Simulation summary

We ran optB88-vdW//rev-vdW-DF2 on the reaction Mo(acac)3(g) + 9 H2O(g) → Mo(s) + 15 CO(g) + 39/2 H2(g) (acac: acetylacetonate) (remark: this method missed its lab check, putting depositions too far uphill) and found that its reaction energy (electronic) is 24.63 eV, its reaction free energy ΔG(T = 200 °C, p_i = 1 bar for each gas) is 4.11 eV, its reaction free energy ΔG(T = 300 °C, p_i = 1 bar for each gas) is 0.79 eV and its reaction free energy ΔG(T = 400 °C, p_i = 1 bar for each gas) is -2.56 eV.